When NiO(OH) [No. 8] is calculated with hybrid DFT (HSE06), the bulk modulus calculated with the HSE06 hybrid functional is 116 GPa, the modulus of rigidity from HSE06 is 59 GPa and the Young's modulus calculated with HSE06 is 152 GPa.

When LiCuIn2Se4 [I-4] is calculated with hybrid DFT (HSE06), the bulk modulus calculated with the HSE06 hybrid functional is 44.2 GPa, the modulus of rigidity from HSE06 is 19 GPa and the Young's modulus calculated with HSE06 is 50 GPa.

When Sr3Ga2O6 [No. 2] is calculated with hybrid DFT (HSE06), the bulk modulus calculated with the HSE06 hybrid functional is 30 GPa, the modulus of rigidity from HSE06 is 29 GPa and the Young's modulus calculated with HSE06 is 65 GPa.

When Bi2CoFeO6 [Cm] is calculated with hybrid DFT (HSE06), the bulk modulus calculated with the HSE06 hybrid functional is 72 GPa, the G-modulus is 26.6 GPa and the Young's modulus calculated with HSE06 is 71 GPa.

When AgCdAlTe3 [C2221] is calculated with hybrid DFT (HSE06), the bulk modulus calculated with the HSE06 hybrid functional is 42.9 GPa, the modulus of rigidity from HSE06 is 17 GPa and the Young's modulus calculated with HSE06 is 44 GPa.

When CuBe2GaTe4 [I-42m] is calculated with HSE06+D3, the bulk modulus calculated with the HSE06 hybrid functional is 64 GPa, the modulus of rigidity from HSE06 is 36 GPa, the Young's modulus calculated with HSE06 is 90 GPa, the mean sound speed is 2.757 km s⁻¹ and the smallest directional shear modulus is 24.2 GPa.

We ran hybrid DFT (HSE06) on Zn3Ga2Te6 [No. 5] and found that its bulk modulus calculated with the HSE06 hybrid functional is 36 GPa, its modulus of rigidity from HSE06 is 21.7 GPa and its Young's modulus calculated with HSE06 is 54 GPa.

We ran hybrid DFT (HSE06) on Ga2MoO6 [No. 136] and found that its bulk modulus calculated with the HSE06 hybrid functional is 220 GPa, its modulus of rigidity from HSE06 is 106 GPa and its Young's modulus calculated with HSE06 is 274 GPa.

We ran hybrid DFT (HSE06) on Hf2Si [No. 140] and found that its bulk modulus calculated with the HSE06 hybrid functional is 149 GPa, its modulus of rigidity from HSE06 is 111 GPa and its Young's modulus calculated with HSE06 is 267 GPa.

We ran hybrid DFT (HSE06) on FeSi-type OsSi [P213] and found that its bulk modulus calculated with the HSE06 hybrid functional is 246.9 GPa, its modulus of rigidity from HSE06 is 105 GPa and its Young's modulus calculated with HSE06 is 276 GPa.

We ran HSE06+D3 on Cu2BeGeTe4 [No. 82] and found that its bulk modulus calculated with the HSE06 hybrid functional is 63 GPa, its modulus of rigidity from HSE06 is 32 GPa, its Young's modulus calculated with HSE06 is 82 GPa, its mean sound speed is 2.548 km s⁻¹ and its smallest directional shear modulus is 20.3 GPa.

We ran HSE06+D3 on ZnBe2Te3 [Cc] and found that its bulk modulus calculated with the HSE06 hybrid functional is 63 GPa, its modulus of rigidity from HSE06 is 38 GPa, its Young's modulus calculated with HSE06 is 94 GPa, its K/G is 1.66 and its smallest directional shear modulus is 25.8 GPa.